[r2SCAN+rVV10] hydroxyl-covered anatase TiO2(001) with a terminal OH density of 4.7 × 10¹⁴ cm⁻², O atom (in C9H21O6Ti; bonded to H and O; donating an H bond to O) of the adsorbed product of the step O-Ti(OiPr)3* + O3 → O-Ti(OiPr)2(OCMe2-OOOH)* (earlier: Ti(OiPr)4 binds at O-H and loses OiPr as iPrOH), surface coverage 0.78 nm⁻² (remark: the real surface's full reconstruction is left out; the product may have lower forms): bond length O-H = 0.99 Å, bond length O-O = 1.38 Å, hydrogen-bond length from H to its acceptor (donated to O) = 1.79 Å, height above the adsorbate-free surface's top heavy atom = 2.2 Å
[harmonic transition-state theory on optB88-vdW//rev-vdW-DF2] side-chain bond scission in cyclo[C(C(CH2)(CH3))CH(O)CHC(CH2)CHCH]* to form cyclo[C(C(CH2)2)CH(O)CHC(CH2)CHCH]* and H* on Ru(0001) (remark: the same calculation in rev-vdW-DF2 missed its lab check on barriers): log10 of the forward rate constant in s⁻¹ (200 °C) = 12.3, log10 of the forward rate constant in s⁻¹ (300 °C) = 12.4, log10 of the forward rate constant in s⁻¹ (400 °C) = 12.5, log10 of the backward rate constant in s⁻¹ (300 °C, per site at unit coverages) = 6.6
[a collision-limit estimate on ωB97M(2)//PBE0-D3(BJ)] gas-phase reaction [ZnMe(OEt)]2 → 2 ZnMe(OEt) (remark: not checked against measurements): log10 of an upper bound on the high-pressure rate constant in s⁻¹ (200 °C) = 2.1, log10 of an upper bound on the high-pressure rate constant in s⁻¹ (300 °C) = 5.1, log10 of an upper bound on the high-pressure rate constant in s⁻¹ (400 °C) = 7.2
[transition-state theory on optB88-vdW//r2SCAN+rVV10] bare (110) face of tungsten, reaction Hf(MeCp)2Me(OMe) → Hf(MeCp)2(OMe)* + Me* (Hf(MeCp)2Me(OMe) = methoxo(methyl)bis(methylcyclopentadienyl)hafnium) at a full inhibitor layer of trimethoxy(propyl)silane (bound by Si(nPr)(OMe)3 → SiC5H13O2* + CH2O* + ½ H2; 2.0 per nm²), less one molecule per cell,, surface cell area 1.48 nm², p = 10 Pa (remark: not checked against measurements; from a constrained structure, not a true saddle; the reference layer relaxed to a lower form; with estimated vibrations): Arrhenius activation energy of the reaction from the adsorbed state (250 °C) = 0.61 eV, log10 of the rate constant of the reaction from the adsorbed state in s⁻¹ (250 °C) = 7.2, log10 of the forward rate per site in s⁻¹, ignoring the reverse reaction (250 °C) = 4.1
[PBE0-D3(BJ)//ωB97X-D3(BJ)] the gas-phase dissociative ionization e⁻ + HfCl4(AsH3) → HfCl4 + AsH3⁺ + 2 e⁻ (remark: not checked against measurements): thermochemical threshold energy at 0 K = 10.02 eV
[PBEsol ΔSCF on r2SCAN+rVV10 geometries] amorphous SiO2 with 4.1 Si-CH3 groups/nm², C atom (in C2H5; bonded to 3 H and C) of reacted AlEt3 (split into C4H10Al (on O) and C2H5 (on Si)), surface coverage 0.69 nm⁻² (remark: its lab check passed, but had no case like this; one small patch, and a learned potential made the glass; other products may be lower): core-level C 1s binding energy (from the vacuum level of the adsorbate-free surface, calibrated to one measured line) = 289.99 eV
[DD-PBE0 on HSE06 geometries] silicon, Sb–Si complex (Sb_Si–Si_i), charge 0, spin 1/2, about Cs symmetry, nucleus: Si with 4 Si at 2.33 to 2.40 Å, 3.21 Å from the atom with the most spin, mean of 2 alike: net spin on the atom (in its Voronoi cell) = 0.020 electrons
[LDA on r2SCAN+rVV10 geometries] La impurity replacing Hf at the 180° DW on (100) in the polar o-phase (Pca2_1) of HfO2, with the tetragonal pattern reversed and the polar layers in register, charge -1, defect at (0, 0, 0) of the non-polar parent's cell, one defect per 51 Å² of wall (remark: not checked against measurements; uncorrected for its images' field, which can attract the wall): binding energy to the wall (positive if they attract) = 0.411 eV, size of its energy difference between the two domains = 0.004 eV
[scalar-relativistic MP2] isolated neutral Ar–Sc diatomic system, lowest electronic state found, relative to the separated-atom limit (remark: not checked against measurements): interaction energy (1.1 Å apart) = 62.31 eV, interaction energy (1.2 Å apart) = 43.68 eV, interaction energy (1.3 Å apart) = 30.78 eV, interaction energy (1.4 Å apart) = 21.81 eV, interaction energy (1.5 Å apart) = 15.57 eV, interaction energy (1.6 Å apart) = 10.88 eV
[LAK on r2SCAN geometries] amorphous InGaZnO4 of low density (5.53 g/cm³), H atom (neighbours Zn at 1.79 Å (which has 4 O), Zn at 1.82 Å (4 O); nearest O at 2.42 and 2.57 Å) with the most spin in its sphere at interstitial H (charge 0; as H on metal; nearest metals Zn at 1.8 Å, Zn at 1.8 Å, Zn at 3.4 Å, Zn at 3.4 Å and Ga at 3.5 Å) (remark: a learned potential made the glass; this form is never the stable one in HSE06): isotropic ¹H hyperfine coupling = 894 MHz, principal ¹H hyperfine value (smallest in size) = 892 MHz, principal ¹H hyperfine value (middle in size) = 894 MHz, principal ¹H hyperfine value (largest in size) = 896 MHz
[r²SCAN] m-hafnium oxide, Hf-site Ru (Ru_Hf), spin magnetic moments of 0 and 1 μB in charge states -2 and -3, respectively (remark: a lower electronic state was found; one charge is never the lowest (negative U); such values missed their lab check): relaxation energy (charge -2, from the geometry of charge -3) = 2.63 eV
[transition-state theory on ωB97M-V//r2SCAN+rVV10] hydroxylated monoclinic ZrO2(-111) with 4.5 bridging OH nm⁻², reaction O-H* + HfI4 → O-HfI3* + HI, surface cell area 1.33 nm², p = 10 Pa (remark: r2SCAN+rVV10 missed its lab check on sticking probabilities; a lower path may exist; includes a rearrangement of the surface; other bonds change too): log10 of the net rate per site in s⁻¹, ignoring competing reactions (150 °C) = -3.6, log10 of the net rate per site in s⁻¹, ignoring competing reactions (250 °C) = 0.0, log10 of the net rate per site in s⁻¹, ignoring competing reactions (350 °C) = 2.5, log10 of the net rate per site in s⁻¹, ignoring competing reactions (450 °C) = 3.7
[LAK on r2SCAN geometries] amorphous In-Ga-Zn oxide (In:Ga:Zn = 1:2:1), In atom (neighbours O at 2.09, 2.14, 2.17, 2.18, 2.20 and 2.27 Å; nearest metal Zn at 3.03 Å; 4.89 Å from the defect) at an O vacancy (charge +1; the missing O was bonded to 1 In, 1 Ga and 1 Zn; nearest metals In at 1.9 Å, Zn at 2.0 Å, Ga at 2.7 Å, Zn at 3.4 Å and Ga at 3.5 Å) (remark: not checked against measurements; a learned potential made the glass; it may ionize in a larger cell; the isotropic part lacks core polarization; this form is never the stable one in HSE06): isotropic ¹¹⁵In hyperfine coupling = 82.0 MHz, principal ¹¹⁵In hyperfine value (smallest in size) = 79.0 MHz, principal ¹¹⁵In hyperfine value (middle in size) = 80.0 MHz, principal ¹¹⁵In hyperfine value (largest in size) = 86.0 MHz
[r2SCAN+rVV10] tetragonal (P42/nmc) ZrO2 with Si on 6.25% of the cation sites, clamped to the polar phase's (111) plane at -3% biaxial strain, in its own lowest orientation, one quasi-random Zr30Si2O64 cell (remark: not checked against measurements; the tetragonal cell is distorted, and is tetragonal only on average): shortest edge of the pseudocubic cell = 5.047 Å, middle edge of the pseudocubic cell = 5.052 Å, longest edge of the pseudocubic cell = 5.244 Å
[scalar-relativistic LDA] isolated neutral N–Co diatomic system, lowest electronic state found, relative to the separated-atom limit (remark: not checked against measurements): interaction energy (0.4 Å apart) = 759.0 eV, interaction energy (0.45 Å apart) = 542.1 eV, interaction energy (0.5 Å apart) = 382.2 eV, interaction energy (0.6 Å apart) = 190.6 eV, interaction energy (0.7 Å apart) = 97.97 eV, interaction energy (0.8 Å apart) = 51.49 eV
[r2SCAN+rVV10] tetragonal Hf0.5Zr0.5O2:Y,Nb (P42/nmc, 12.5% Y and 12.5% Nb relative to all cations), no applied stress, one SQS realization with cell contents Hf12Zr12Y4Nb4O64: volume per cation site = 33.76 Å³
[binary-encounter-Bethe (BEB) theory on Hartree-Fock orbitals with an ωB97M-V threshold] gaseous ZrOCl, name: chlorooxozirconium (remark: not checked against measurements; Hartree-Fock's electronic state may differ from DFT's): total electron-impact ionization cross section at 8 eV = 0.158 Å², total electron-impact ionization cross section at 10 eV = 0.560 Å², total electron-impact ionization cross section at 12 eV = 0.893 Å², total electron-impact ionization cross section at 15 eV = 2.11 Å², total electron-impact ionization cross section at 20 eV = 4.28 Å², total electron-impact ionization cross section at 30 eV = 6.82 Å²
[HSE] aluminum nitride, interstitial H (H_i), charge 0, spin 1/2, about C3v symmetry, nucleus: N with 4 Al at 1.88 to 1.92 Å and 1 H at 2.11 Å, 2.11 Å from the atom with the most spin, mean of 3 alike (remark: this charge is never the stable one): principal ¹⁴N hyperfine value (smallest in size) = 9.43 MHz, principal ¹⁴N hyperfine value (middle in size) = 9.45 MHz, principal ¹⁴N hyperfine value (largest in size) = 20.1 MHz, core-polarization part of the isotropic ¹⁴N hyperfine coupling = -3.16 MHz
[HSE] c-boron nitride, interstitial Cr (Cr_i), chemical potentials referenced to the elemental phases (remark: a lower state may be missing; a hybrid suits this metal reservoir poorly; not checked against measurements): formation energy with Fermi level at valence band top (charge -2) = 24.80 eV
[HSE] Al_In-H complex near the a-Al2O3/a-In3GaZn2O8 interface, at a depth of 2.3 Å in amorphous In3GaZn2O8 from interface 1 (remark: one site in one model; this method missed its lab check): isotropic In-115 hyperfine coupling of the atom with the most spin (charge state 0) = 4634.6 MHz
[optB88-vdW//rev-vdW-DF2] the reaction AlH3Cl* + IrCl2* → AlH2Cl* + IrHCl2* on Ir(111) (remark: this method puts whole depositions too far uphill; a bond is so stretched that an adsorbate may be little more than its pieces): reaction energy (each species adsorbed separately) = -0.09 eV
[scalar-relativistic r2SCAN] isolated neutral Se–Pd diatomic system, energetically lowest electronic state obtained: highest occupied orbital energy (0.3 Å apart) = -5.49 eV, highest occupied orbital energy (0.4 Å apart) = -1.00 eV, highest occupied orbital energy (0.45 Å apart) = -6.12 eV, highest occupied orbital energy (0.5 Å apart) = -6.73 eV, highest occupied orbital energy (0.6 Å apart) = -5.96 eV, highest occupied orbital energy (0.7 Å apart) = -6.27 eV
[rev-vdW-DF2] the reaction CCO* → C2* + O* on Ni(111) (remark: not checked against measurements): reaction energy (each species adsorbed separately) = 0.54 eV
[CCSD(T)//ωB97X-D3(BJ)] the gas-phase dissociative electron attachment e⁻ + AlCl(SMe) → Al(SMe) + Cl⁻ (remark: not checked against measurements): thermochemical threshold energy at 0 K = -0.22 eV